Q: What does WC give for rhombohedral NiAg (space group R-3m) (+1% uniaxial strain along [0001]) (remark: doubtful)?
A: The D(E) averaged from about 0.2 eV below to about 0.2 eV above E_F is 1.023 states/eV per atom.

Q: What does rSCAN give for trigonal Co2NiSi6 (space group P-3m1)?
A: The D(E) averaged from about 0.2 eV below to about 0.2 eV above E_F is 0.209 states/eV per atom.

Task: estimate the DFT-PBEsol result for tetragonal BaSrNb2O6 (space group P4/mmm) (+4.5% shear strain between [110] and [001]).
Answer: D(E) averaged from about 0.2 eV below to about 0.2 eV above E_F 0.249 states/eV per atom, total energy per atom referenced to zero strain 6.061 meV per atom and shear stress σ_s 3.241 GPa

Task: estimate the DFT-PBEsol result for tetragonal TlCu4Se3 (space group P4/mmm) (-1% uniaxial strain along [001]).
Answer: D(E) averaged from about 0.2 eV below to about 0.2 eV above E_F 0.345 states/eV per atom, total energy per atom referenced to zero strain 0.211 meV per atom and uniaxial stress (+ tensile, − compressive) -0.375 GPa

Task: estimate the LAK result for NiAs-type TiSb (space group P63/mmc).
Answer: D(E) averaged from about 0.2 eV below to about 0.2 eV above E_F 0.773 states/eV per atom

Task: estimate the DFT-r2SCAN result for tetragonal Cs2AuBiBr6 (space group P4/mmm) (at 4 GPa) (remark: doubtful).
Answer: D(E) averaged from about 0.2 eV below to about 0.2 eV above E_F 0.136 states/eV per atom

Q: What does DFT-PBEsol give for monoclinic HfTi3Si2Ge2 (space group Pm) (+2% uniaxial strain along [100])?
A: The D(E) averaged from about 0.2 eV below to about 0.2 eV above E_F is 0.291 states/eV per atom, the total energy per atom referenced to zero strain is 4.351 meV per atom and the uniaxial stress (+ tensile, − compressive) is 4.790 GPa.

Task: estimate the DFT-PBEsol result for FeIr3 (space group Pm-3m).
Answer: D(E) averaged from about 0.2 eV below to about 0.2 eV above E_F 1.137 states/eV per atom, spin polarisation of the electronic states near the Fermi level 2.27 %, modulus of rigidity (Hill average) 241.9 GPa, Young's modulus (Voigt–Reuss–Hill average) 593.7 GPa, C11 614.4 GPa and C12 236.3 GPa

Task: estimate the DFT-PBE result for CoNiCu (space group I4mm).
Answer: D(E) averaged from about 0.2 eV below to about 0.2 eV above E_F 0.948 states/eV per atom, average Fermi velocity 3.040 10⁵ m/s, spin polarisation of the electronic states near the Fermi level -63.19 %, largest local magnetic moment (spin contribution) 1.674 Bohr magnetons, Drude plasma energy ħω_p averaged over directions 6.000 eV and unscreened plasma energy in the basal plane 6.116 eV

Q: What does DFT-PBEsol give for monoclinic Fe3CoB4 (space group Pm)?
A: The D(E) averaged from about 0.2 eV below to about 0.2 eV above E_F is 0.714 states/eV per atom, the spin polarisation of the electronic states near the Fermi level is -74.19 % and the largest local magnetic moment (spin contribution) is 1.194 Bohr magnetons.

Task: estimate the DFT-PBEsol result for half-Heusler ErNiSb (space group F-43m).
Answer: D(E) averaged from about 0.2 eV below to about 0.2 eV above E_F 5.537 states/eV per atom, average Fermi velocity 0.360 10⁵ m/s, spin polarisation of the electronic states near the Fermi level -95.55 % and largest local magnetic moment (spin contribution) 2.615 Bohr magnetons

Q: What does DFT-PBEsol give for hexagonal molybdenum phosphide (space group P-6m2) (at 4.5 GPa)?
A: The D(E) averaged from about 0.2 eV below to about 0.2 eV above E_F is 0.377 states/eV per atom, the average Fermi velocity is 6.394 10⁵ m/s, the Drude plasma energy ħω_p averaged over directions is 5.632 eV, the unscreened plasma energy in the basal plane is 5.325 eV, the c-axis unscreened plasma energy is 6.201 eV and the ⟨ρλ⟩ (orientational average) is 10.88 10⁻¹⁶ Ω m².

Q: What does DFT (LDA) give for CoNiSi2 (space group P21) (+1% uniaxial strain along [001])?
A: The D(E) averaged from about 0.2 eV below to about 0.2 eV above E_F is 0.415 states/eV per atom.

Task: estimate the vdW-DF-cx result for monoclinic ZrTi2PdSi4 (space group Pm) (+3% uniaxial strain along [010]) (remark: doubtful: the average over energy may be far from the value at the Fermi level itself, and can even change the other way).
Answer: D(E) averaged from about 0.2 eV below to about 0.2 eV above E_F 0.613 states/eV per atom

Q: What does TPSS give for tetragonal Ta3W2Pt5 (space group P4/mmm) (-2.25% biaxial strain in the (001) plane)?
A: The D(E) averaged from about 0.2 eV below to about 0.2 eV above E_F is 0.666 states/eV per atom.

Task: estimate the DFT-PBE result for monoclinic KScAu2Al2 (space group Cm) (on the lattice of KEuAu2Al2).
Answer: D(E) averaged from about 0.2 eV below to about 0.2 eV above E_F 0.623 states/eV per atom

Task: estimate the DFT-r2SCAN result for VPt3 (space group Pm-3m).
Answer: D(E) averaged from about 0.2 eV below to about 0.2 eV above E_F 0.923 states/eV per atom, spin polarisation of the electronic states near the Fermi level 58.56 % and largest local magnetic moment (spin contribution) 1.717 Bohr magnetons
In experiments on VPt3 (phase not stated), the ordered moment is 1 μB (for V, 1.7 K, atomically ordered).

Task: estimate the DFT-r2SCAN result for orthorhombic TaMo (space group Cmmm) (+1.5% biaxial strain in the (100) plane).
Answer: D(E) averaged from about 0.2 eV below to about 0.2 eV above E_F 0.726 states/eV per atom and average Fermi velocity 6.525 10⁵ m/s

Task: estimate the revPBE result for Ca2MgPbGe2 (space group P-4m2) (remark: doubtful).
Answer: D(E) averaged from about 0.2 eV below to about 0.2 eV above E_F 0.187 states/eV per atom

Q: What does DFT-r2SCAN give for tetragonal W2Nb2C3 (space group I4/mmm)?
A: The D(E) averaged from about 0.2 eV below to about 0.2 eV above E_F is 0.471 states/eV per atom.

Q: What does DFT-PBEsol give for Pt4Ni2Ge2Si (space group Amm2) (-2% biaxial strain in the (001) plane)?
A: The D(E) averaged from about 0.2 eV below to about 0.2 eV above E_F is 0.232 states/eV per atom, the total energy per atom referenced to zero strain is 9.180 meV per atom and the direction-averaged in-plane stress σ_ip (positive for tension) is -5.167 GPa.

Task: estimate the DFT-PBE result for hexagonal zirconium nitride (space group P6_3/mmc) (-4.5% biaxial strain in the (0001) plane).
Answer: D(E) averaged from about 0.2 eV below to about 0.2 eV above E_F 0.321 states/eV per atom, total energy per atom referenced to zero strain 90.92 meV per atom and direction-averaged in-plane stress σ_ip (positive for tension) -27.88 GPa

Task: estimate the r2SCAN+rVV10 result for HfPtSe2Te2 (space group Pm).
Answer: D(E) averaged from about 0.2 eV below to about 0.2 eV above E_F 0.195 states/eV per atom

Task: estimate the DFT-PBE result for tetragonal Na2Au (space group I4/mcm).
Answer: D(E) averaged from about 0.2 eV below to about 0.2 eV above E_F 0.308 states/eV per atom

Task: estimate the optB88-vdW result for trigonal TaPt2S4Se2 (space group P-3m1).
Answer: D(E) averaged from about 0.2 eV below to about 0.2 eV above E_F 0.325 states/eV per atom

Task: estimate the LAK result for HfPtP2Cl2 (space group P2/m).
Answer: D(E) averaged from about 0.2 eV below to about 0.2 eV above E_F 0.221 states/eV per atom

Q: What does PBE+D3(BJ) give for CuInAsCl (space group R3m) (on the lattice of CuGaAsCl) (remark: doubtful)?
A: The D(E) averaged from about 0.2 eV below to about 0.2 eV above E_F is 0.424 states/eV per atom.

Task: estimate the DFT-PBEsol result for collapsed tetragonal CaFe2As2 (space group I4/mmm) (-2.4% biaxial strain in the (110) plane, other dimensions held).
Answer: D(E) averaged from about 0.2 eV below to about 0.2 eV above E_F 0.493 states/eV per atom, total energy per atom referenced to zero strain 15.68 meV per atom and direction-averaged in-plane stress σ_ip (positive for tension) -6.933 GPa

Q: What does WC give for orthorhombic WHfO4 (space group Cmmm) (+2.4% biaxial strain in the (001) plane, other dimensions held)?
A: The D(E) averaged from about 0.2 eV below to about 0.2 eV above E_F is 0.784 states/eV per atom.

Q: What does DFT-PBE give for hexagonal WMoN2 (space group P6_3/mmc) (-1.5% uniaxial strain along [0001])?
A: The D(E) averaged from about 0.2 eV below to about 0.2 eV above E_F is 0.346 states/eV per atom.

Q: What does LDA (VWN) give for TaNiSi2 (space group Pmn21) (on the lattice of HfNiSi2) (remark: doubtful: a control may not isolate what it is meant to, or may not be quite as described)?
A: The D(E) averaged from about 0.2 eV below to about 0.2 eV above E_F is 0.518 states/eV per atom.

Task: estimate the LDA (VWN) result for CaF2-type cobalt disilicide (+3% uniaxial strain along [111]).
Answer: D(E) averaged from about 0.2 eV below to about 0.2 eV above E_F 0.366 states/eV per atom and average Fermi velocity 7.057 10⁵ m/s